First-principles data

orthorhombic Co5Ga6 (Immm, No. 71), (0 0 1) facet, terminated by Co over CoGa2
functional: r2SCAN
moment within spheres of topmost atoms (Co): 1.33 μB

tetragonal BaMn2P2 (I4/mmm, No. 139), (1 0 1) facet, terminated by P over Mn
functional: r2SCAN
moment within spheres of topmost atoms (Mn): 3.84 μB

orthorhombic Gd2Ir3Al9 (Cmcm, No. 63), (1 1 0) facet, terminated by Al over GdIr2Al5
functional: r2SCAN
moment within spheres of topmost atoms (Gd): 7.16 μB

monoclinic ZnFe2(AsO4)2(OH)2 (P21/c, No. 14), (0 1 1) facet, terminated by O over half a layer of Zn and OH
functional: r2SCAN+U
moment within spheres of topmost atoms (Fe): 3.82 μB

η-Mn3N2 (I4/mmm, No. 139), (1 1 0) facet, terminated by Mn3N2 over Mn3N2
functional: r2SCAN
moment within spheres of topmost atoms (Mn): 3.49 μB

rock-salt AmSb, (1 0 0) facet, terminated by AmSb over AmSb
functional: r2SCAN+rVV10
moment within spheres of topmost atoms (Am): 6.45 μB

2H-AgNiO2 (P63/mmc, No. 194), (10-10) facet, terminated by AgO2 over 2 Ni
functional: r2SCAN
moment within spheres of topmost atoms (Ni): 0.87 μB

trigonal SrIrTeO6 (P312, No. 149), (0001) facet, terminated by half a layer of IrTe over 3 O
functional: r2SCAN
moment within spheres of topmost atoms (Ir): 0.33 μB

orthorhombic ordered Sr0.75Ca0.25FeO3 (Amm2, No. 38), (1 1 0) facet, terminated by 4 O over Sr3CaFe4O4
functional: r2SCAN
moment within spheres of topmost atoms (Fe): 2.82 μB

Cs2KMoF6 (Fm-3m), (111) surface, ending in half a plane of K over Cs
functional: r2SCAN+U
moment within spheres of topmost atoms (Mo): 1.71 μB

cubic MnV4Se8 (F-43m, No. 216), (1 1 0) facet, terminated by Se (out of VSe) over half a layer of Se, V (out of VSe) and MnV2Se4
functional: r2SCAN
moment within spheres of topmost atoms (V): 0.90 μB
moment within spheres of topmost atoms (Mn): 4.21 μB

monoclinic Ni2V2O7 (C2/m, No. 12), (0 1 0) facet, terminated by Ni over 2 O
functional: r2SCAN+U
moment within spheres of topmost atoms (Ni): 1.59 μB

fenaksite (KNaFeSi4O10), (0 0 1) facet, terminated by O over O and NaFe
functional: r2SCAN+U
moment within spheres of topmost atoms (Fe): 3.27 μB

YCoGa (Pnma), (001) surface, ending in Y over Ga
functional: r2SCAN
moment within spheres of topmost atoms (Co): 1.73 μB

triclinic AgPdF6 (P-1, No. 2), (1 0 0) facet, terminated by F over 2 F
functional: r2SCAN
moment within spheres of topmost atoms (Ag): 0.53 μB

hexagonal Gd2CBr (P63/mmc, No. 194), (10-10) facet, terminated by Br (out of Gd2Br) over 2 Gd (out of Gd2Br) and 2 C
functional: r2SCAN
moment within spheres of topmost atoms (Gd): 7.00 μB